Calculated properties

At the HSE06 hybrid DFT level, orthorhombic ScTaO4 (scandium tantalum oxide) (Pnc2, No. 30) shows a ΔE relative to the P2/c configuration of 18.69 meV/atom.
At the HSE06 hybrid DFT level, orthorhombic In4HgTe3 (indium mercury telluride) (Fmmm, No. 69) (remark: doubtful: it includes the strain energy of another functional's geometry) shows a ΔE relative to the P2/c configuration of 55.09 meV/atom.
At the HSE06 hybrid DFT level, orthorhombic GaTaO4 (gallium tantalum oxide) (P2_12_12, No. 18) shows a ΔE relative to the P2/c configuration of 45.02 meV/atom.
According to MACE-MPA-0 (machine-learned potential), orthorhombic ordered NbAl0.5Ga0.5 (F222, No. 22) has a ΔE relative to the P2/c configuration of -10.87 meV/atom.
At the r2SCAN meta-GGA level, Sn3GeTe4 (Cmmm) (remark: doubtful: the cells may differ in a second way, such as a distortion that only some of them made, so their differences needn't come from the stated change) shows a ΔE relative to the P2/c configuration of 3.483 meV/atom.
At the MACE-MPA-0 (machine-learned potential) level, orthorhombic VTaS4 (vanadium tantalum sulfide) (Pnc2, No. 30) shows a ΔE relative to the P2/c configuration of 7.345 meV/atom.